Q: What does r2SCAN meta-GGA give for Cl7Cr2Cs3 [I4/mmm, tetragonal]?
A: The average on-site plus induced spin moment μs per Cr is 4 μ_B.

Q: What does r2SCAN meta-GGA give for LiPaS4V [Imma, orthorhombic]?
A: The average on-site plus induced spin moment μs per V is 3 μ_B.

Q: What does r2SCAN meta-GGA give for Ge2La2Mn2N [C2/m, monoclinic] (remark: With all its spins parallel, the crystal lies 152 meV per spin above this order in r2SCAN, which is far more than in the model. So its spins don't follow the model, and none of these values can be relied on)?
A: The average on-site plus induced spin moment μs per Mn is 3.54 μ_B.

Task: estimate the r2SCAN meta-GGA result for HfCoCuAl [F-43m].
Answer: average on-site plus induced spin moment μs per Co 1.25 μ_B

Task: estimate the r2SCAN meta-GGA result for Ca6GaSb2 [P-62m, hexagonal].
Answer: average on-site plus induced spin moment μs per Ga 0.05 μ_B

Q: What does r2SCAN meta-GGA give for F6PdRhTl [P312, trigonal]?
A: The average on-site plus induced spin moment μs per Pd is 2 μ_B.

Q: What does r2SCAN+U give for FeGa4MgO8 [Cm, monoclinic]?
A: The average on-site plus induced spin moment μs per Fe is 4 μ_B.

Q: What does r2SCAN+U give for FeNa4O6Sb [C2, monoclinic]?
A: The average on-site plus induced spin moment μs per Fe is 5 μ_B.

Q: What does r2SCAN meta-GGA give for Sr2RhZrO6 [Fm-3m]?
A: The average on-site plus induced spin moment μs per Rh is 1 μ_B.

Q: What does r2SCAN+U give for KEu4F10 [I4/m]?
A: The average on-site plus induced spin moment μs per Eu is 6.74 μ_B.

Task: estimate the r2SCAN meta-GGA result for Cr2Rh3 [I4/mmm].
Answer: average on-site plus induced spin moment μs per Cr 2.2 μ_B

Q: What does r2SCAN+U give for CuMgO4Pd [Imma, orthorhombic]?
A: The average on-site plus induced spin moment μs per Cu is 1 μ_B.

Q: What does r2SCAN meta-GGA give for Na2Cr2SnS6 [C2/m]?
A: The average on-site plus induced spin moment μs per Cr is 3 μ_B.

Q: What does r2SCAN+U+rVV10 give for Co2NiO6 [Cmce, orthorhombic]?
A: The average on-site plus induced spin moment μs per Co is 1 μ_B.

Task: estimate the r2SCAN meta-GGA result for Cd2F9NaRb3 [P-3m1, trigonal].
Answer: average on-site plus induced spin moment μs per Cd 0.18 μ_B

Q: What does r2SCAN+U give for K3Tl3NiF8 [R-3m]?
A: The average on-site plus induced spin moment μs per Ni is 2 μ_B.

Q: What does r2SCAN+U give for SrCu(OH)4·H2O [P2/c, monoclinic]?
A: The average on-site plus induced spin moment μs per Cu is 1 μ_B.

Q: What does r2SCAN+U give for F6FeIn [P-31c, trigonal]?
A: The average on-site plus induced spin moment μs per Fe is 5 μ_B.

Q: What does r2SCAN+rVV10 give for Al2Br8In [C2/m, monoclinic]?
A: The average on-site plus induced spin moment μs per In is 1 μ_B.

Task: estimate the r2SCAN+U result for CrFMoO4 [P4/nmm, tetragonal].
Answer: average on-site plus induced spin moment μs per Cr 3 μ_B

Q: What does r2SCAN meta-GGA give for KIrIO6 [P312]?
A: The average on-site plus induced spin moment μs per Ir is 1 μ_B.

Task: estimate the r2SCAN meta-GGA result for SiB6 (silicon hexaboride) [R-3m, rhombohedral].
Answer: average on-site plus induced spin moment μs per Si 0.55 μ_B

Q: What does r2SCAN meta-GGA give for BaCr2InO8 [P-3, trigonal]?
A: The average on-site plus induced spin moment μs per Cr is 0.50 μ_B.

Q: What does r2SCAN meta-GGA give for LiMnO6Pb2 [R3, rhombohedral]?
A: The average on-site plus induced spin moment μs per Mn is 2.18 μ_B.